DFT results

Crystal & Space group & System & Functional & Remark & Result \\
\hline
Mn$_{2}$AlAs & P2$_{1}$ & - & PET-OMat-S (machine-learned potential) & - & ΔH$_{f}$ -0.22 eV/atom \\
ZnSiN$_{2}$ & P3m1 & +2% strain along the [0001] axis, no transverse cell relaxation & PBE & - & electron band mass 0.19 m_0 \\
Al$_{2}$CO & P-6m2 & - & PBE & - & average volume per atom 10.7 Å^3/atom \\
Sr$_{2}$PbSnO$_{6}$ & P4/mmm & - & vdW-DF-C09 & doubtful & density of states within about 0.2 eV of the Fermi energy 0.038 states/eV per atom \\
Sb$_{2}$CoAlO$_{6}$ & Pmm2 & - & LDA & - & total magnetic moment per atom 0.40 μ_B/atom \\
MoSi$_{3}$C$_{4}$ & P3m1 & under +6.75% shear between [11-20] and [1-100] & TPSS & - & density of states within about 0.2 eV of the Fermi energy 0.295 states/eV per atom \\
ordered PbZr$_{0.6}$Hf$_{0.4}$O$_{3}$ & R3m & - & LDA & doubtful: it includes the strain energy of another functional's geometry & ΔH$_{f}$ -2.79 eV/atom \\
SnO$_{2}$ & P6$_{3}$mc & - & PBE+D3(BJ) & - & elastic stiffness c33 37.04 GPa; elastic stiffness c44 19.77 GPa \\
GeSe & - & two-dimensional structure, +0.8% uniaxial strain along the shortest lattice vector & HSE06@PBE & - & calculated VBM–CBM gap 1.24 eV \\
Li$_{2}$BiCl$_{5}$ & I4/m & - & SevenNet-l3i5 (machine-learned potential) & - & ΔH$_{f}$ -1.39 eV/atom \\
hcp Au & P63/mmc & - & EAM (force field) & - & lowest optical-branch frequency at the BZ center (negative for an imaginary mode) 46.97 cm⁻¹ \\
B$_{4}$As$_{3}$Sb & Cm & ε$_{biax}$ = -3% in the (001) plane, all other strains zero & GFN1-xTB (tight binding) & - & strain energy E$_{s}$ 31.53 meV/atom; average in-plane stress (σ$_{xx}$ + σ$_{yy}$)/2 (tensile > 0) -13.15 GPa \\
CdZn$_{5}$O$_{6}$ & P31m & - & MACE-MPA-0 (machine-learned potential) & - & average volume per atom 13.1 Å^3/atom \\
LaIrSi$_{3}$ & I4mm & - & r2SCAN & doubtful: it includes the strain energy of another functional's geometry & ΔH$_{f}$ -0.89 eV/atom \\
Ga$_{2}$PBi & R3m & [0001] axis strained uniaxially by -1% & PBE & - & average volume per atom 26.7 Å^3/atom \\
AgAlS$_{2}$ & P3m1 & - & PBE & - & m$_{h}$* (harmonic average over directions) 0.773 m_0 \\